DFT results

[r2SCAN meta-GGA] URuSb [P-62m]: formation energy per atom = -0.51 eV/atom
[r2SCAN meta-GGA] BiAlO3 [Pbcm]: formation energy per atom = -2.27 eV/atom